Computed values

(1,3-cyclohexadiene)(methylcyclopentadienyl)iridium adsorbed on bare Ir(111), molecular adsorption, coverage 0.98 nm⁻²
functional: r²SCAN+rVV10
remark: partly dissociated, with a bond stretched by over 18%
deformation energy of the adsorbate: 6.30 eV
interaction energy of adsorbate and substrate frozen in their adsorbed geometries: -10.43 eV